Calculated properties

## Ti2Pt2Pd (P4/mbm)
DFT-PBEsol results
formation energy per atom: -0.79 eV/atom